First-principles data

bare Rh(111) substrate, ordered monolayer of the carboxylic acid C8H8O2 (R-COOH → RCOO* + ½ H2, R = benzyl) by rev-vdW-DF2 (remark: this kind of calculation missed its lab check) → surface coverage that minimizes the energy per molecule (out of 3.22, 4.02 and 4.6) 4.02 molecules/nm²